Simulation summary

* Mn3Co2PtNi2 [Fmm2]: HSEsol (remark: doubtful: the run may have ended in a false, metastable or unconverged electronic or spin state) net spin moment 0.03 μ_B/atom